1. PtSiSb (Pbca): DFT-r2SCAN mean Bader basin volume (Pt) 22.5 Å³, mean Bader basin volume (Si) 13.4 Å³, mean Bader basin volume (Sb) 22.6 Å³
2. HoScS3 (Pnma): DFT-r2SCAN mean Bader basin volume (Ho) 15.4 Å³, mean Bader basin volume (Sc) 9.8 Å³, mean Bader basin volume (S) 26.7 Å³
3. Ba2ZnScSe5 (Cmc21): r2SCAN+rVV10 mean Bader basin volume (Ba) 26.2 Å³, mean Bader basin volume (Zn) 14.4 Å³, mean Bader basin volume (Sc) 11.1 Å³, mean Bader basin volume (Se) 33.9 Å³
4. C<sub>5</sub>H<sub>11</sub>NO<sub>2</sub>S (C2/c, monoclinic): r2SCAN+rVV10 mean Bader basin volume (C) 7.8 Å³, mean Bader basin volume (H) 5.3 Å³, mean Bader basin volume (O) 17.0 Å³, mean Bader basin volume (N) 12.5 Å³, mean Bader basin volume (S) 28.3 Å³